Simulation summary

1. ordered Ba$_{0.5}$Sr$_{0.5}$Mg$_{2}$AuAg (Amm2): SCAN+rVV10 enthalpy of formation -0.54 eV/atom